Calculated properties

PW91 run on Ag4AsF (R-3m), at 10 GPa finished: near-Fermi-level density of states (DOS, window half-width ≈ 0.2 eV) = 0.164 states/eV per atom
GFN1-xTB (tight binding) run on B2NAs (P3m1) finished: mean atomic volume = 9.8 Å³/atom
r²SCAN run on orthorhombic magnesium germanium nitride finished: mean atomic volume = 11.7 Å³/atom
PBE+D3(BJ) run on ordered Sr0.5Ca1.5ZnN2 (Amm2) finished: heat of formation = -0.75 eV/atom
PBE+D3(BJ) run on 4H-SnS2 (P63mc), +1.6% biaxial strain in the (0001) plane, other dimensions held finished: E(ε) − E(0) = 5.478 meV per atom, avg. in-plane stress (+ = tension) = 2.336 GPa
r²SCAN run on vanadium pentasulfide (V2S5) (Cmmm) finished: calculated band gap = 0.00 eV
HSE06@PBE run on InGa3Se4 (P3m1) finished: calculated band gap = 1.40 eV
r²SCAN run on ordered Cd0.25Zn0.75S0.5Te0.5 (Cmm2) finished: longest S bond length in the first coordination shell = 2.569 Å
PBE run on YbZnS2 (R-3m), at 6 GPa finished: volumetric strain = -6.791 %
AM05 run on ordered Cd0.5Hg0.5Te (Pmc21), +1.2% uniaxial strain along [100] finished: E(ε) − E(0) = 0.581 meV per atom, uniaxial normal stress (compression negative) = 0.458 GPa
optB88-vdW run on carobbiite (potassium fluoride), at 4 GPa finished: average electron effective mass = 0.52 m_0
PBE+D3(BJ) run on WPtS4 (P-6m2), -2% biaxial strain in the (0001) plane finished: lattice parameter a = 3.181 Å, c lattice constant = 12.03 Å, calculated density = 7.990 g/cm3, mean nearest-neighbour (NN) spacing = 2.416 Å, minimum first-shell distance around W = 2.414 Å, longest W bond length in the first coordination shell = 2.414 Å
PBE run on Na4BaN2 (I41/amd), at 4 GPa finished: lattice parameter a = 4.440 Å, c lattice constant = 28.72 Å, calculated density = 3.019 g/cm3, mean nearest-neighbour (NN) spacing = 2.380 Å, minimum first-shell distance around Na = 2.221 Å, longest Na bond length in the first coordination shell = 2.562 Å
PBE+U run on KLi2MnO3 (Cmcm) finished: largest local spin magnetic moment μ_spin = 3.750 μ_B
LDA run on Y2Se3 (Pnma) (remark: doubtful: it includes the strain energy of another functional's geometry) finished: heat of formation = -1.97 eV/atom
r²SCAN run on antimony trisulfide (Sb2S3), 2D slab finished: calculated Eg^dir = 1.577 eV
AM05 run on In3Al2BN6 (Cm) finished: calculated band gap = 1.10 eV
PET-OMat-S (machine-learned potential) run on WTiCN (P2/m) finished: G_VRH = 144.9 GPa, polycrystalline Young's modulus (Hill) = 372.6 GPa, νH = 0.285, longitudinal acoustic velocity (polycrystalline average) = 6.724 km/s, transverse sound velocity vt of the polycrystalline aggregate = 3.684 km/s, ΘD (elastic) = 567.2 K
PET-OMat-S (machine-learned potential) run on Al3PAs2 (P3m1), on the lattice of Ga3PAs2 finished: K0 = 69 GPa
LDA run on 2H-gallium(II) sulfide, -2.25% biaxial strain in the (0001) plane finished: calculated band gap = 1.58 eV; vs experiment: unstrained GaS (P63/mmc): band gap = 2.5 eV
LDA run on SrFe2ZrO6 (P4/mmm) finished: heat of formation = -2.43 eV/atom
PBE+D3(BJ) run on HfTiSe4 (P-3m1) finished: mean atomic volume = 22.4 Å³/atom
PBE+U run on EuCoAl (Pnma) finished: largest local spin magnetic moment μ_spin = 6.740 μ_B
HSE06@PBE run on GeSb2Se2Te2, 2D slab (remark: doubtful) finished: EA = 5.09 eV